First-principles data

HSE03 predicts that Sc4Se3Te3 (C2/m) has a theoretical band gap of 0.83 eV.
PBEsol+DMFT predicts that the (010) surface of La2Cu2O5 (Pbam) (10.4 Å film) has a largest lasting moment of a d shell in the paramagnet of 0.411 μB, a largest instantaneous moment of a d shell of 0.913 μB and a mass enhancement of the quasiparticles of 1.905.
DFT-HSE06 gives Co incorporated on the Zn sublattice in ZnAl2O4 spinel (1-in-4 replacement) a lattice constant a of 8.084 Å, a mean distance from the doped site to its 4 nearest neighbours of 1.956 Å and a change in volume per atom of 0.143 %.
SevenNet-0 (machine-learned potential) gives the CeS2(100) surface (P4/nmm) (film thickness 8.0 Å) a surface energy of 0.15 J/m2.
DFT-PBEsol gives the BiVO4(010) surface (Pbcn) (film thickness 17.8 Å) an ionization energy of 7.36 eV.
DFT-r2SCAN gives the BaZnInGa2(100) surface (Imm2) (film thickness 11.3 Å) a surface energy of 0.74 J/m2.
MS-PBEl predicts that the (001) surface of LaCo4B4 (P42/n) (7.5 Å film) has a density of states within about 0.2 eV of the Fermi level of 0.590 states/eV per atom.
TM predicts that CeMnSi (P4/nmm) has a density of states within about 0.4 eV of the Fermi level of 1.791 states/eV per atom.